Compound & System & Theory & Remark & Result \\
\hline
bare TiN(100) & Mo(CO)6 adsorbed on a full inhibitor layer of trimethoxy(propyl)silane (bound by Si(nPr)(OMe)3 → SiC5H13O2* + CH3O*; 1.7 per nm²), less one molecule per cell,, 1.78 nm² cell & transition-state theory on r2SCAN+rVV10 & not checked against measurements; the adsorbed precursor has a lower state, perhaps behind a barrier; with estimated vibrations & Arrhenius E$_a$ for molecular desorption at 250 °C 1.15 eV; log10 of the prefactor of molecular desorption in s⁻¹ at 250 °C 18.9; log10[k$_{des}$,mol (s⁻¹)] at 150 °C 5.2; log10[k$_{des}$,mol (s⁻¹)] at 250 °C 7.9; log10[k$_{des}$,mol (s⁻¹)] at 350 °C 9.6 \\
bare Cu(111) & bis(cyclopentadienyl)nickel adsorbed on a full inhibitor layer of aniline (bound by aniline → C6H6N* + ½ H2; 5.4 per nm²), less one molecule per cell,, 1.48 nm² cell & transition-state theory on optB88-vdW//r2SCAN+rVV10 & not checked against measurements; with estimated vibrations & Arrhenius E$_a$ for molecular desorption at 250 °C 0.61 eV; log10[k$_{des}$,mol (s⁻¹)] at 150 °C 9.3; log10[k$_{des}$,mol (s⁻¹)] at 250 °C 10.8; log10[k$_{des}$,mol (s⁻¹)] at 350 °C 11.7 \\
amorphous HfO$_2$ with 6.7×10¹⁴ OH/cm² & full inhibitor layer of 1-octanethiol (bound by OctSH + OH* → C8H17S* + H2O), 4.2 molecules per nm² in a 1.19 nm² surface cell & r2SCAN+rVV10 & this method missed its lab check on layers' densities and losses; one patch of a glass that a learned potential made; the full layer is unfavourable at 200 °C and 100 Pa & mean reaction energy per molecule -0.18 eV \\
bare (110) face of tungsten & pentakis(dimethylamido)tantalum adsorbed on a full inhibitor layer of aniline (bound by aniline → C6H6N* + ½ H2; 2.7 per nm²), less one molecule per cell,, 1.48 nm² periodic slab model & rev-vdW-DF2//r2SCAN+rVV10 & not checked against measurements & molecular adsorption energy, E(surface + molecule) − E(surface) − E(molecule) -0.94 eV \\
amorphous Al$_2$O$_3$ with 7.2×10¹⁴ OH/cm² & reaction [C5H7O2]* + Hf(NMe2)4 → NMe2* + [C5H7O2]Hf(NMe2)3* (Hf(NMe2)4 = tetrakis(dimethylamido)hafnium) at a full inhibitor layer of acetylacetone (enol) (bound by Hacac + OH* → C5H7O2* + H2O; 3.6 per nm²), 1.11 nm² periodic slab model & HSE06-D3(BJ)//r2SCAN+rVV10 & not checked against measurements; from a constrained structure, not a true saddle; one patch of a glass that a learned potential made; the slab has a lower form; the top may be a constrained point on the way into the layer & E$_{TS}$ − E(separated reactants) 1.70 eV \\
amorphous SiO$_2$ with 4.1×10¹⁴ OH/cm² & reaction O-H* + MoCl5 → O-MoCl4* + HCl at a full inhibitor layer of benzoic acid (bound by PhCOOH + OH* → C7H5O2* + H2O; 3.4 per nm²), at a gas pressure of 10 Pa, in a 1.45 nm² simulation cell & transition-state theory on optB88-vdW//r2SCAN+rVV10 & not checked against measurements; a higher saddle may lie on the way; one patch of a glass that a learned potential made; the slab has a lower form; with estimated vibrations & log10 of the net turnover frequency in s⁻¹ at 250 °C, neglecting competing reactions -20.9; log10 of the net turnover frequency in s⁻¹ at 400 °C, neglecting competing reactions -16.4; log10 of the net turnover frequency in s⁻¹ at 550 °C, neglecting competing reactions -13.5 \\
amorphous Ta$_2$O$_5$ with 4.7×10¹⁴ OH/cm² & reaction O-H* + Mo(MeCp)(CO)2(NO) → O-Mo(CO)2(NO)* + MeCpH (Mo(MeCp)(CO)2(NO) = dicarbonyl(methylcyclopentadienyl)(nitrosyl)molybdenum), 1.27 nm² periodic slab model & ωB97M-V//r2SCAN+rVV10 & r2SCAN+rVV10 missed its lab check on barriers; one patch of a glass that a learned potential made; the slab has a lower form & activation barrier relative to the adsorbed state 1.73 eV; E$_{TS}$ − E(separated reactants) 0.25 eV \\
wurtzite-structure (B4) CoO(0001) with 5.7 bridging OH per nm², standing in for the native oxide of cobalt & reaction O-H* + Mo(NtBu)2(NMe2)2 → O-Mo(NtBu)2(NMe2)* + HNMe2 (Mo(NtBu)2(NMe2)2 = bis(tert-butylimido)bis(dimethylamido)molybdenum), at a gas pressure of 10 Pa, in a 1.40 nm² simulation cell & transition-state theory on HSE06-D3(BJ)//r2SCAN+rVV10 & r2SCAN+rVV10 missed its lab check on sticking probabilities & activation energy for reaction out of the adsorbed state from the Arrhenius equation at 250 °C 0.03 eV; log10 of the rate constant from the adsorbed state in s⁻¹ at 250 °C 12.6; common logarithm of the rate coefficient for the reverse process (per second) at 250 °C 6.1; log10 of the reactive sticking coefficient at 250 °C 0.0 \\